Calculated properties

crystal; system; theory; remark; computed mean energy of the lowest minority-spin In p level in the gap (above the valence band edge) [eV]; computed bottom of the lowest minority-spin In p level in the gap (above the valence band edge) [eV]; computed top of the lowest minority-spin In p level in the gap (above the valence band edge) [eV]; filling of the lowest minority-spin In p level in the gap [%]; share on In of the lowest minority-spin In p level in the gap [%]
4H-SiC (P63mc) with In on 2.08% of the C sites (1.0×10²¹ cm⁻³); periodic array of neutral dopants, site beside 4 Si (hexagonal), at the undoped r2SCAN lattice, site symmetry 3m, no spin-orbit coupling; LAK on r2SCAN geometries; "not checked against measurements; another form is close in energy, and other methods may prefer it"; 1.41; 1.36; 1.43; 100; 31